Calculated properties

Q: What does DFT (PBE) give for ordered Ge0.75Sn0.25 [P-4m2, no. 115] (+2.4% uniaxial deformation along [110], cell otherwise fixed)?
A: The mean distance to the nearest neighbour is 2.588 Å, the shortest distance from Ge to its first shell of neighbours is 2.559 Å and the longest distance from Ge to its first shell of neighbours is 2.674 Å.

Q: What does DFT (PBEsol) give for ordered LuGa0.5Al0.5O3 [R3, no. 146] (lattice fixed to that of In2GaAlO6)?
A: The mean distance to the nearest neighbour is 1.957 Å and the mean distance from the Lu site to its 6 nearest neighbours is 2.213 Å.

Task: estimate the DFT (PBEsol) result for Be12V [I4/mmm, no. 139] (+1% biaxial (001) strain at constant perpendicular cell length).
Answer: mean distance to the nearest neighbour 2.163 Å, shortest distance from V to its first shell of neighbours 2.543 Å and longest distance from V to its first shell of neighbours 2.778 Å

Q: What does DFT (PBE) give for TiWN2 [R-3m, no. 166] (lattice fixed to that of TiNbN2)?
A: The mean distance to the nearest neighbour is 2.155 Å and the mean distance from the W site to its 6 nearest neighbours is 2.196 Å.

Task: estimate the DFT (PBEsol) result for TiNiGe2 [Pmn21] (-2.25% uniaxial strain along [100], other dimensions held).
Answer: mean distance to the nearest neighbour 2.422 Å, shortest distance from Ti to its first shell of neighbours 2.549 Å and longest distance from Ti to its first shell of neighbours 2.623 Å

Q: What does DFT (r2SCAN) give for TaSnS2 [P63/mmc] (+2% biaxial strain in the (0001) plane, other dimensions held)?
A: The mean distance to the nearest neighbour is 2.577 Å, the shortest distance from S to its first shell of neighbours is 2.486 Å and the longest distance from S to its first shell of neighbours is 2.486 Å.

Task: estimate the DFT (PBE) result for Hf3ZrN4 [Cmmm] (+2% biaxial strain in the (001) plane, other dimensions held).
Answer: mean distance to the nearest neighbour 2.285 Å, shortest distance from N to its first shell of neighbours 2.259 Å and longest distance from N to its first shell of neighbours 2.359 Å

Q: What does DFT (r2SCAN) give for Zr2AgCu3 [P3m1] (on the lattice of Ti2AgCu3)?
A: The mean distance to the nearest neighbour is 2.607 Å and the mean distance from the Zr site to its 12 nearest neighbours is 2.783 Å.

Task: estimate the DFT (PBEsol) result for SrMnSbF [P4/nmm, no. 129] (+3% uniaxial deformation along [001], cell otherwise fixed).
Answer: mean distance to the nearest neighbour 2.588 Å, shortest distance from Mn to its first shell of neighbours 2.671 Å and longest distance from Mn to its first shell of neighbours 2.976 Å

Q: What does DFT (PBE) give for Nb4CN3 [P3m1, no. 156] (-2.25% biaxial (0001) strain at constant perpendicular cell length)?
A: The mean distance to the nearest neighbour is 1.983 Å, the shortest distance from Nb to its first shell of neighbours is 1.957 Å and the longest distance from Nb to its first shell of neighbours is 2.096 Å.

Q: What does DFT (r2SCAN) give for SnIn2Se4 [I-4m2, no. 119] (lattice fixed to that of SnAs2Se4)?
A: The mean distance to the nearest neighbour is 2.734 Å and the mean distance from the In site to its 6 nearest neighbours is 2.764 Å.

Q: What does DFT (PBE) give for CuAu-ordered GaSb0.5As0.5 [P-4m2, no. 115] (+1.6% biaxial (110) strain at constant perpendicular cell length)?
A: The mean distance to the nearest neighbour is 2.597 Å, the shortest distance from Sb to its first shell of neighbours is 2.680 Å and the longest distance from Sb to its first shell of neighbours is 2.680 Å.

Q: What does DFT (PBEsol) give for InGe [I-4m2] (on the lattice of PbGe)?
A: The mean distance to the nearest neighbour is 2.925 Å and the mean distance from the In site to its 6 nearest neighbours is 2.995 Å.

Task: estimate the DFT (PBEsol) result for Ga3NO3 [P63/m, no. 176] (+1% biaxial (0001) strain at constant perpendicular cell length).
Answer: mean distance to the nearest neighbour 1.865 Å, shortest distance from Ga to its first shell of neighbours 1.840 Å and longest distance from Ga to its first shell of neighbours 1.905 Å

Q: What does DFT (PBE) give for MoC [P63/mmc, no. 194] (lattice fixed to that of MoN)?
A: The mean distance to the nearest neighbour is 2.179 Å and the mean distance from the C site to its 6 nearest neighbours is 2.180 Å.

Q: What does DFT (PBEsol) give for Co2Ag [I4/mcm, no. 140] (lattice fixed to that of Co2Cu) (remark: doubtful)?
A: The mean distance to the nearest neighbour is 2.120 Å.